Calculated properties

r2SCAN predicts that rubidium dysprosium sulfate (Pnna) has a hole mass (along a) of 1.9 m_e and a hole mass (along c) of 3.0 m_e. r2SCAN gives CaAl2Se2S2 (Cccm) a hole mass (along c) of 0.37 m_e, a hole mass (along a) of 1.5 m_e and a hole mass (along b) of 2.2 m_e. r2SCAN gives Na3LaEr2S6 (C2/m) a hole mass (normal to the ab plane) of 1.3 m_e, a hole mass (along b) of 1.6 m_e and a hole mass (along a) of 1.6 m_e. r2SCAN+rVV10 gives SiSb2 (Pbam) a hole mass (along a) of 0.23 m_e, a hole mass (along c) of 0.59 m_e and a hole mass (along b) of 0.75 m_e. r2SCAN+U+rVV10 gives AgCrBr4 (P2/m) a hole mass (along b) of 0.72 m_e, a hole mass (normal to the ab plane) of 3.1 m_e and a hole mass (along a) of 13 m_e. r2SCAN gives Na3CrV2S6 (C2/m) a hole mass (along b) of 1.2 m_e, a hole mass (at 5° from a) of 1.5 m_e and a hole mass (at 5° from the normal to the ab plane) of 2.5 m_e. r2SCAN gives gadolinium oxyselenide (P-3m1) a hole mass (in the ab plane) of 0.63 m_e and a hole mass (along c) of 4.4 m_e. r2SCAN+U+rVV10 predicts that CsNiRuBr6 (P312) has a hole mass (in the ab plane) of 8.6 m_e and a hole mass (along c) of 32 m_e. r2SCAN predicts that AgSe2O5 (Pbcn) has a hole mass (along c) of 1.5 m_e, a hole mass (along a) of 2.5 m_e and a hole mass (along b) of 24 m_e. r2SCAN+rVV10 predicts that Ni(C2H8N2)(C2O4) (C2/m) has a hole mass (along a) of 5.3 m_e, a hole mass (along b) of 6.0 m_e and a hole mass (normal to the ab plane) of 31 m_e. r2SCAN+rVV10 predicts that Bi2ZnSe4 (C2/m) has a hole mass (along [10−1]) of 0.65 m_e, a hole mass (along b) of 0.81 m_e and a hole mass (at 8° from [101]) of 1.1 m_e. r2SCAN predicts that Ga3AlO6 (P-1) has a hole mass (at 40° from b) of 2.7 m_e, a hole mass (at 37° from the normal to the ac plane) of 3.8 m_e and a hole mass (at 3° from a) of 7.7 m_e. r2SCAN predicts that SrCaSn2O6 (Pmn21) has a hole mass (along c) of 2.4 m_e, a hole mass (along a) of 3.3 m_e and a hole mass (along b) of 3.7 m_e. r2SCAN gives Ac2UO6 (Immm) a hole mass (along b) of 1.5 m_e, a hole mass (along a) of 1.9 m_e and a hole mass (along c) of 15 m_e. r2SCAN gives Na2OsCdH6 (P-3m1) a hole mass (in the ab plane) of 7.1 m_e and a hole mass (along c) of 2.6 m_e. r2SCAN gives NaCaBiF6 (P3) a hole mass (in the ab plane) of 1.7 m_e and a hole mass (along c) of 2.1 m_e.